Calculated properties

Crystal  Symmetry  Method  Remark  Result
Rh2TeO6  P42/mnm  r2SCAN  -  percent change of axes for 1 percent of volume (a) 0.39; percent change of axes for 1 percent of volume (c) 0.21
TlTmTe2  R-3m  r2SCAN+rVV10  -  percent change of axes for 1 percent of volume (a) 0.34; percent change of axes for 1 percent of volume (c) 0.32
ordered Ga0.25Al0.75N  Pm  r2SCAN  -  percent change of axes for 1 percent of volume (a) 0.35; percent change of axes for 1 percent of volume (b) 0.33; percent change of axes for 1 percent of volume (c) 0.32
HgMg2S3  Fdd2  r2SCAN  -  percent change of axes for 1 percent of volume (a) 0.34; percent change of axes for 1 percent of volume (b) 0.34; percent change of axes for 1 percent of volume (c) 0.31
Ba2FeO6Re  I4/mmm  r2SCAN+U  In frozen waves, with the same functional and other k-points, the mode nearest to the one at 408 cm⁻¹ lies at 391, so that frequency is doubtful  percent change of axes for 1 percent of volume (a) 0.40; percent change of axes for 1 percent of volume (c) 0.20
3R-NbS2  R3m  r2SCAN+rVV10  -  percent change of axes for 1 percent of volume (a) 0.12; percent change of axes for 1 percent of volume (c) 0.76
SrRuO4  I41/a  r2SCAN  -  percent change of axes for 1 percent of volume (a) 0.28; percent change of axes for 1 percent of volume (c) 0.45
P3RbZn4  P4/mmm  r2SCAN  -  percent change of axes for 1 percent of volume (a) 0.24; percent change of axes for 1 percent of volume (c) 0.52
Sc2Ge3  Immm  r2SCAN  -  percent change of axes for 1 percent of volume (a) 0.28; percent change of axes for 1 percent of volume (b) 0.44; percent change of axes for 1 percent of volume (c) 0.28
Fe3SnGe  R-3m  r2SCAN  -  percent change of axes for 1 percent of volume (a) 0.29; percent change of axes for 1 percent of volume (c) 0.42
TiW  Cmmm  r2SCAN  -  percent change of axes for 1 percent of volume (a) 0.35; percent change of axes for 1 percent of volume (b) 0.35; percent change of axes for 1 percent of volume (c) 0.30
brownmillerite In2O5Sr2  -  r2SCAN  -  percent change of axes for 1 percent of volume (a) 0.36; percent change of axes for 1 percent of volume (b) 0.28; percent change of axes for 1 percent of volume (c) 0.36
AlCuHg2Se4  I-4  r2SCAN+rVV10  -  percent change of axes for 1 percent of volume (a) 0.31; percent change of axes for 1 percent of volume (c) 0.38
Mg2CdO3  Cc  r2SCAN  -  percent change of axes for 1 percent of volume (a) 0.34; percent change of axes for 1 percent of volume (b) 0.31; percent change of axes for 1 percent of volume (c) 0.38
AgP2Se6Y  P-31c  r2SCAN+rVV10  -  percent change of axes for 1 percent of volume (a) 0.17; percent change of axes for 1 percent of volume (c) 0.67
Sr2ZrSnO6  P21/c  r2SCAN  -  percent change of axes for 1 percent of volume (a) 0.32; percent change of axes for 1 percent of volume (b) 0.35; percent change of axes for 1 percent of volume (c) 0.33
ordered Ge0.75Si0.25O2  P3221  r2SCAN  -  percent change of axes for 1 percent of volume (a) 0.41; percent change of axes for 1 percent of volume (c) 0.19
rhombohedral graphite (C)  -  r2SCAN+rVV10  -  percent change of axes for 1 percent of volume (a) 0.03; percent change of axes for 1 percent of volume (c) 0.94
CaO2  Pna21  r2SCAN  -  percent change of axes for 1 percent of volume (a) 0.33; percent change of axes for 1 percent of volume (b) 0.33; percent change of axes for 1 percent of volume (c) 0.34
hexagonal Al2BaO4  P63  r2SCAN  -  percent change of axes for 1 percent of volume (a) 0.32; percent change of axes for 1 percent of volume (c) 0.35
Au2BaO16S4  C2/m  r2SCAN  -  percent change of axes for 1 percent of volume (a) 0.63; percent change of axes for 1 percent of volume (b) 0.06; percent change of axes for 1 percent of volume (c) 0.58
Ba2CaO6W  I4/m  r2SCAN  -  percent change of axes for 1 percent of volume (a) 0.34; percent change of axes for 1 percent of volume (c) 0.31
Ga2Hf  I41/amd  r2SCAN  -  percent change of axes for 1 percent of volume (a) 0.31; percent change of axes for 1 percent of volume (c) 0.37
Ba3Ir2O9  R-3c  r2SCAN  -  percent change of axes for 1 percent of volume (a) 0.26; percent change of axes for 1 percent of volume (c) 0.49